K₂Ti₅Te₈ [P2/m, #10] by r2SCAN (remark: the magnetic order is undecided) => net magnetic moment 0.22 μB per atom
IrO(AsO₄) [Pnma, #62] by r²SCAN+rVV10 => net magnetic moment 0.00 μB per atom
Cd₃NiCr₈S₁₆ [Cmc2₁, #36] by r2SCAN => density 4.19 g/cm³, cohesive energy 3.93 eV/atom
MnPdF₄ [R-3, #148], (0001) slab by r²SCAN+U (remark: may be polar) => surface energy 0.68 J/m²